Computed values

In2AlAs2N (space group Imm2) by LDA => D(E) averaged from about 0.2 eV below to about 0.2 eV above E_F 0.082 states/eV per atom
ZrAuCuIn (space group F-43m), on the lattice of ZrIrCuIn by HSE06 => D(E) averaged from about 0.2 eV below to about 0.2 eV above E_F 0.299 states/eV per atom, ⟨v_F⟩ 7.711 10⁵ m/s
NbRh₂Al intermetallic (space group P4/mmm, no. 123) by r²SCAN+rVV10+SOC => D(E) averaged from about 0.2 eV below to about 0.2 eV above E_F 0.506 states/eV per atom, ⟨v_F⟩ 6.033 10⁵ m/s
infinite-layer CaCuO₂, +1.6% biaxial (110) strain at constant perpendicular cell length by HSE06 => D(E) averaged from about 0.2 eV below to about 0.2 eV above E_F 0.141 states/eV per atom
Y4AsP2Se (space group P2/m) by AM05 => D(E) averaged from about 0.2 eV below to about 0.2 eV above E_F 0.218 states/eV per atom
CaGaIn5 (space group P4/mmm) by AM05 => D(E) averaged from about 0.2 eV below to about 0.2 eV above E_F 0.397 states/eV per atom
zirconium silicide (ZrSi₂) (space group I4/mmm, no. 139) by LDA => D(E) averaged from about 0.2 eV below to about 0.2 eV above E_F 0.786 states/eV per atom, ⟨v_F⟩ 4.707 10⁵ m/s
HgHfPd (space group P4/nmm) by PBEsol => D(E) averaged from about 0.2 eV below to about 0.2 eV above E_F 0.508 states/eV per atom
strontium platinum boride (SrPt₆B₂) (space group P6/mmm, no. 191) by vdW-DF-cx => D(E) averaged from about 0.2 eV below to about 0.2 eV above E_F 0.275 states/eV per atom
LaTi₂Ir₃ intermetallic (space group P4/mmm, no. 123) by r2SCAN (remark: doubtful) => D(E) averaged from about 0.2 eV below to about 0.2 eV above E_F 0.304 states/eV per atom
RuNiZn2 (space group P4/mmm) by r²SCAN+rVV10 => D(E) averaged from about 0.2 eV below to about 0.2 eV above E_F 0.927 states/eV per atom, ⟨v_F⟩ 3.179 10⁵ m/s
CoNiHg₂ intermetallic (space group P4/mmm, no. 123) by PBEsol+SOC (remark: not the ground state) => D(E) averaged from about 0.2 eV below to about 0.2 eV above E_F 1.341 states/eV per atom, maximum local spin moment 1.375 μ_B, magnitude of the largest atomic orbital magnetic moment 0.101 μ_B
Nb3 S5 Se1 (space group P3m1, no. 156) by PBEsol => D(E) averaged from about 0.2 eV below to about 0.2 eV above E_F 0.921 states/eV per atom
Ge1 Sn1 V6 (space group Pm-3, no. 200) by HSE06 => D(E) averaged from about 0.2 eV below to about 0.2 eV above E_F 1.115 states/eV per atom
MnIn intermetallic (space group P6/mmm, no. 191), uniaxial strain ε = +1% along [11-20] by r2SCAN => D(E) averaged from about 0.2 eV below to about 0.2 eV above E_F 0.482 states/eV per atom, spin polarization around the Fermi energy -41.45 %, maximum local spin moment 3.914 μ_B, E_strained − E_unstrained 0.745 meV per atom, σ_uniaxial (tensile > 0) 1.149 GPa
PtCd₃ intermetallic (space group C2/m, no. 12) by N12 => D(E) averaged from about 0.2 eV below to about 0.2 eV above E_F 0.346 states/eV per atom, ⟨v_F⟩ 9.085 10⁵ m/s